polar orthorhombic (Pca21) ZrO2 with Ce on 6.25% of the cation sites, with the dopants filling adjacent cation planes in turn, normal to the polar phase's c axis, stress-free, Zr30Ce2O64 cell, lowest unconstrained path found for polarization reversal in 32 formula units by HSE06 on r²SCAN+rVV10 geometries → theoretical band gap (at the transition state) 4.0 eV
tetragonal (P42/nmc) HfO$_{2}$ co-doped with 3.12 at.% Sc and 3.12 at.% Ta (cation basis), zero pressure, one Hf$_{30}$ScTaO$_{64}$ SQS by GGA-PBEsol (remark: not checked against measurements) → theoretical band gap (counting any defect levels) 4.0 eV
Al- and Nb-codoped o-HfO$_{2}$ (Pca2₁), Al at 6.25% and Nb at 6.25% of the cation sublattice, stress-free cell, one SQS of composition Hf$_{28}$Al$_{2}$Nb$_{2}$O$_{64}$, uniform +P to -P reversal, polar ↔ spacer layers by HSE06 on r²SCAN+rVV10 geometries → theoretical band gap (at the transition state) 5.0 eV
anatase TiO2 with 1 Lu for Ti and 1 interstitial H in 8 formula units, lowest arrangement found, stress-free, space group Cm by DFT-LDA (remark: not checked against measurements; 4f levels left out) → theoretical band gap 2.2 eV
an NbOI2-type monolayer of NbOBr2, at -4% biaxial strain, relaxed from a polar start by HSE06 on r²SCAN+rVV10 geometries (remark: not checked against measurements; it has no polar well) → theoretical band gap 1.9 eV
SrTiO$_{3}$ in the perovskite structure with 1 Y and 1 Al substituting for Sr and Ti, respectively, per 8 f.u., single quasirandom supercell with P1 symmetry at zero stress by DD-PBE0 on r²SCAN+rVV10 geometries (remark: not checked against measurements) → theoretical band gap 3.7 eV
tetragonal (P42/nmc) HfO2 with Gd on 6.25% of the cation sites and compensating vacancies on 1.56% of the O sites, stress-free, one quasi-random Hf30Gd2O63 cell by HSE06 hybrid DFT (remark: not checked against measurements; the tetragonal cell is distorted, and is tetragonal only on average; 4f levels left out) → theoretical band gap (counting any defect levels) 6.0 eV
180° wall between polar domains on the (11$\bar{2}$0) plane of wurtzite AlN, armchair 180° wall, a-lattice strained biaxially by -3%, ⊥ P$_{s}$ by r²SCAN+rVV10 (remark: not checked against measurements; small changes of the gap are unreliable) → theoretical band gap (of a single domain, on the supercell's k-mesh) 5.3 eV, theoretical band gap (with the walls, on the supercell's k-mesh) 5.3 eV, valence band edge relative to a single domain's -0.04 eV, conduction band edge relative to a single domain's -0.01 eV
La-doped layered hexagonal GaN (33.3% of cation sites, layers held flat), ε$_{xx}$ = ε$_{yy}$ = +3% referred to the wurtzite phase's (0001) plane, one SQS realization, Ga$_{32}$La$_{16}$N$_{48}$ by HSE06 on r²SCAN+rVV10 geometries (remark: this method missed its lab check) → theoretical band gap (counting any defect levels) 2.1 eV
polar orthorhombic (Pca21) HfO2 with Ta on 3.12% of the cation sites and N on 1.56% of the anion sites, stress-free, one quasi-random Hf31TaO63N cell by r²SCAN+rVV10 (remark: not checked against measurements) → theoretical band gap (counting any defect levels) 4.1 eV
the 180° domain wall on (21-30) in wurtzite ZnO, an IDB* with a kink every 2½ cells, whose step moves those kinks, at -2% biaxial strain across the polar axis by r²SCAN+rVV10 (remark: not checked against measurements; small changes of the gap are unreliable) → theoretical band gap (of a single domain, on the supercell's k-mesh) 1.2 eV, theoretical band gap (with the walls, on the supercell's k-mesh) 1.2 eV, valence band edge relative to a single domain's 0.04 eV, conduction band edge relative to a single domain's 0.04 eV
untwisted (0°) bilayer of PtSe$_{2}$ atop HfSe$_{2}$ with the bottom-to-top stacking sequence AbC BcA, stacking sequence read from the bottom up, capital letters denote anions, lattice-matched by strain by optB86b-vdW (remark: not checked against measurements) → theoretical band gap 0.5 eV
La-doped m-HfO$_{2}$ (P21/c), 6.25 cat% La, with 1.56% compensating O vacancies, zero pressure, one Hf$_{30}$La$_{2}$O$_{63}$ SQS by r²SCAN+rVV10 (remark: not checked against measurements) → theoretical band gap (counting any defect levels) 4.1 eV
polar orthorhombic (Pca21) HfO2, (011) film at +2% biaxial strain by r²SCAN+rVV10 (remark: not checked against measurements) → theoretical band gap 4.9 eV
wurtzite-structure AlN containing 8.33 at.% magnesium and 8.33 at.% germanium relative to total cations, zero pressure, one Al$_{40}$Mg$_{4}$Ge$_{4}$N$_{48}$ SQS by HSE06 hybrid DFT (remark: this method missed its lab check) → theoretical band gap (counting any defect levels) 4.4 eV
scandium-doped TiO$_{2}$ anatase with interstitial hydrogen (2 Sc in place of Ti and 2 H_int in 8 formula units), most stable ordering identified (P$\bar{1}$), optimized at zero stress by GGA-PBEsol (remark: not checked against measurements) → theoretical band gap 2.2 eV
polar orthorhombic ZrO$_{2}$ (space group 29) with a cation-site Ge fraction of 6.25%, zero pressure, one Zr$_{30}$Ge$_{2}$O$_{64}$ SQS by r²SCAN+rVV10 (remark: not checked against measurements) → theoretical band gap (counting any defect levels) 4.3 eV
strontium-doped ZnO, rocksalt phase, doping level 16.7% of cation sites, zero pressure, one Zn$_{40}$Sr$_{8}$O$_{48}$ SQS by HSE06 on r²SCAN+rVV10 geometries (remark: this method missed its lab check) → theoretical band gap (counting any defect levels) 2.9 eV
rock-salt MgO with 1 Be for Mg in 16 formula units, (001) film at +1% biaxial strain, space group Cm by HSE06 on r²SCAN+rVV10 geometries (remark: not checked against measurements) → theoretical band gap 6.4 eV
polar orthorhombic (Pca21) Hf0.25Zr0.75O2 with Ge on 6.25% of the cation sites, stress-free, one quasi-random Zr23Hf7Ge2O64 cell by HSE06 hybrid DFT (remark: not checked against measurements) → theoretical band gap (counting any defect levels) 5.6 eV
HfO$_{2}$ in the antipolar Pbca structure, dual-substituted on the cation sublattice with 3.12% Y and 3.12% Ta, zero pressure, one Hf$_{30}$YTaO$_{64}$ SQS by HSE06 on r²SCAN+rVV10 geometries (remark: not checked against measurements) → theoretical band gap (counting any defect levels) 5.4 eV
lithium and vanadium co-doped AlN, rocksalt phase, at 16.7% and 16.7% of the cation sites, respectively, zero pressure, one Al$_{32}$Li$_{8}$V$_{8}$N$_{48}$ SQS by r²SCAN+rVV10 (remark: the same calculation in HSE06 missed its lab check) → theoretical band gap (counting any defect levels) 0.6 eV
antipolar orthorhombic ZrO$_{2}$ (space group Pbca) with substitutional tantalum at 12.5% of cation sites and charge-compensating vacancies at 3.12% of cation sites, zero pressure, one Zr$_{27}$Ta$_{4}$O$_{64}$ SQS by HSE06 on r²SCAN+rVV10 geometries (remark: not checked against measurements) → theoretical band gap (counting any defect levels) 5.0 eV
layered hexagonal (held flat) Al0.67Sc0.33N with In on 4.17% of the cation sites, stress-free, one quasi-random Al30Sc16In2N48 cell by HSE06 on r²SCAN+rVV10 geometries (remark: this method missed its lab check) → theoretical band gap (counting any defect levels) 2.8 eV
Zn/Si co-substituted Al$_{0.75}$Sc$_{0.25}$N in the layered hexagonal phase, kept flat, with cation-site fractions of 2.08% and 2.08%, respectively, zero pressure, one Al$_{34}$Sc$_{12}$SiZnN$_{48}$ SQS by HSE06 on r²SCAN+rVV10 geometries (remark: this method missed its lab check) → theoretical band gap (counting any defect levels) 3.2 eV
layered hexagonal (held flat) GaN with Ca on 25% of the cation sites and Ta on 12.5% of the cation sites, stress-free, one quasi-random Ga30Ca12Ta6N48 cell by r2SCAN meta-GGA (remark: the same calculation in HSE06 missed its lab check) → theoretical band gap (counting any defect levels) 1.6 eV
antipolar orthorhombic (Pbca) HfO2 with La on 3.12% of the cation sites, Sc on 3.12% of the cation sites and compensating vacancies on 1.56% of the O sites, stress-free, one quasi-random Hf30LaScO63 cell by HSE06 on r²SCAN+rVV10 geometries (remark: not checked against measurements) → theoretical band gap (counting any defect levels) 5.2 eV
perovskite SrZrO3, (111) film at 0% biaxial strain, space group Pnma by HSE06 on r²SCAN+rVV10 geometries (remark: not checked against measurements) → theoretical band gap 5.3 eV
antipolar orthorhombic HfO$_{2}$ (Pbca) with 12.5 cat.% Al, 6.25 cat.% Ti and charge-compensating oxygen vacancies (3.12% of O sites), zero pressure, one Hf$_{26}$Al$_{4}$Ti$_{2}$O$_{62}$ SQS by GGA-PBEsol (remark: not checked against measurements) → theoretical band gap (counting any defect levels) 2.8 eV
Ca/Si co-substituted GaN in the layered hexagonal phase, kept flat, with cation-site fractions of 12.5% and 12.5%, respectively, zero pressure, one Ga$_{36}$Ca$_{6}$Si$_{6}$N$_{48}$ SQS by DFT-LDA (remark: the same calculation in HSE06 missed its lab check) → theoretical band gap (counting any defect levels) 1.4 eV
SrTiO$_{3}$ (perovskite, 4 f.u. cell, 3 Ba in place of Sr), lowest arrangement found, (111) film at 0% biaxial strain, space group Pm by HSE06 on r²SCAN+rVV10 geometries (remark: not checked against measurements; for one orientation of the dopants) → theoretical band gap 3.7 eV
gallium- and fluorine-doped tetragonal ZrO$_{2}$ (space group P42/nmc) with Ga on 6.25% of the cation sites and F on 3.12% of the anion sites, zero pressure, one Zr$_{30}$Ga$_{2}$O$_{62}$F$_{2}$ SQS by GGA-PBEsol (remark: not checked against measurements) → theoretical band gap (counting any defect levels) 4.1 eV